With Stillinger-Weber (force field), we obtain for ordered Cd0.875Zn0.125Se in P3m1 an elastic constant C44 of 27.01 GPa, a Poisson's ratio (Hill average) of 0.266, a longitudinal speed of sound in a polycrystal of 4.101 km/s, a transverse speed of sound in a polycrystal of 2.317 km/s and an elastic Debye temperature of 255.8 K.